BaAu₂Sn intermetallic [P6₃/mmc, No. 194]; r2SCAN meta-GGA; atomic volume: 27.9 Å^3/atom